Calculated properties

Compound  System  Functional  Remark  Result
thermal ALD of Ni2Si on Ni-terminated δ-Ni2Si(100) (axes b < a < c) from Ni(iPr-dad)2, then SiH2I2  doses: 10 Pa for 2 s then 100 Pa for 10 s, with 5 s purges, iPr-dad: 1,4-diisopropyl-1,4-diazabutadiene  a mean-field microkinetic model on rev-vdW-DF2 (worse than guessing on published processes)  this model missed its lab check; growth from the precursor alone may be false; the model has no sink for the precursor's carbon, so any that stays limits growth; some by-products' volatility is assumed; saturation is unsure, as dense layers rebuild the surface; by-products leave only because the model's crowding weakens their binding; self-limited growth, off the film's composition, with solid C favoured  net areal density of Ni atoms added per cycle at 200 °C 0.29 atoms/nm²; net areal density of Si atoms added per cycle at 200 °C 0.57 atoms/nm²; net areal density of Ni atoms added per cycle at 300 °C 2.9 atoms/nm²; net areal density of Si atoms added per cycle at 300 °C 5.8 atoms/nm²; net areal density of Ni atoms added per cycle at 400 °C 0.42 atoms/nm²; net areal density of Si atoms added per cycle at 400 °C 0.84 atoms/nm²
NiCl₂(TMEDA)/SiH₃N(CH₃)₂ thermal ALD process for NiSi on NiSi(111) with mixed Ni/Si termination  doses: 10 Pa for 2 s then 100 Pa for 10 s, with 5 s purges, tmeda: tetramethylethylenediamine  a mean-field microkinetic model on RPBE//rev-vdW-DF2 (worse than guessing on published processes)  this model missed its lab check; growth from the precursor alone may be false; the model has no sink for the precursor's carbon, so any that stays limits growth; some by-products' volatility is assumed; the precursor may be bound too weakly, as this method favours another spin; self-limited growth, off the film's composition; the amount may depend on the film's assumed reach  net areal density of Ni atoms added per cycle at 300 °C 1.7 atoms/nm²; net areal density of Si atoms added per cycle at 300 °C 1.0 atoms/nm²
thermal ALD of NiSi2 on Si-terminated NiSi2(111) from NiCp2, then SiH4, then H2  doses: 10 Pa for 2 s then 100 Pa for 10 s then 100 Pa for 10 s, with 5 s purges  a mean-field microkinetic model on r2SCAN+rVV10//rev-vdW-DF2 (worse than guessing on published processes)  this model missed its lab check; growth from the precursor alone may be false; the model has no sink for the precursor's carbon, so any that stays limits growth; self-limited growth, off the film's composition  net areal density of Ni atoms added per cycle at 200 °C 0.73 atoms/nm²; net areal density of Si atoms added per cycle at 200 °C 0.37 atoms/nm²; net areal density of Ni atoms added per cycle at 300 °C 3.4 atoms/nm²; net areal density of Si atoms added per cycle at 300 °C 3.9 atoms/nm²